* aqueous cleavage of the Hf-O bond of Hf(OH)3-OAl(OH)2(H2O) (a cluster model of doped or mixed HfO2) by H3PO4, 1 M etchant, 3 extra explicit solvent waters, competing path to the lowest found, bond from metal to incoming group forms first: ωB97M-V/C-PCM//B3LYP-D4 (remark: this method missed its lab check; the metal has fewer neighbors than in many solids, so may react far more easily than its film; the metal may hold too few waters; ωB97M-V's barriers on metals are below measured ones; forms with a further bridge, which can be much lower, were left out) Gibbs energy barrier at 25 °C (largest rise from the reactants or any minimum reached first) 92.5 kJ/mol
* antipolar orthorhombic (Pbca) Hf0.5Zr0.5O2 with Y on 6.25% of the cation sites and compensating vacancies on 1.56% of the O sites, clamped to the polar phase's (001) plane at -2% biaxial strain, in its own lowest orientation, one quasi-random Hf15Zr15Y2O63 cell: r2SCAN+rVV10 volume per cation site 33.61 Å³, mean in-plane stress (positive if tensile) -0.1 GPa